Calculated properties

At the EAM (force field) level, the (112̄0) intermetallic Au₆Cu surface (space group R3̄m) (4.4 Å thick film) shows a surface energy per unit area of 1.65 J/m^2.
At the PBE level, BaCaMoWO8 (space group I-4) shows an electron band mass of 2.40 m₀.